First-principles data

With DFT-PBEsol, we obtain for the band of the Si-O stretch of OH bonded to Si (mixed with the motion of the slab's own bonds; 5 modes per cell) at the reacting site after the step O-HfCl3* + Me2NNH2 → O-HfCl2(NHNMe2)* + HCl (earlier: HfCl4 binds at O-H and loses Cl as HCl) on alpha-cristobalite SiO₂ (101) surface carrying 4.9 × 10¹⁴ single silanols/cm² (cell covering 1.6 square nanometres) (remark: not checked against measurements; the product may have lower forms; rough, from few k-points) a sum of the two in-plane components of the infrared intensity per cell of 260 km/mol.

Calculations on the band of the Ge-C stretch of CH3 bonded to Ge (one mode per cell) at the reacting site after the step SiH3CH3(g) → SiH3* + CH3* (at neighbouring atoms of two dimers in one row (bare Ge and bare Ge)) on Si(001)-(2×1):H surface (termination intact outside the sites involved) (cell covering 2.4 square nanometres) with r2SCAN+rVV10 (remark: not checked against measurements; the product may have lower forms) yield an IR band intensity per simulation cell (electric field along the surface normal) of 2.4 km/mol.